Calculated properties

Calculations on Sn2S3Te (space group R-3m) with PET-OMAD-S+D3(BJ) (machine-learned potential) yield a stiffness matrix element C44 of 26.33 GPa, a Hill-averaged Poisson ratio of 0.247, a longitudinal sound speed in the polycrystalline material of 3.770 km s⁻¹, a polycrystalline transverse sound velocity of 2.186 km s⁻¹ and a θD from elastic constants of 251.4 K.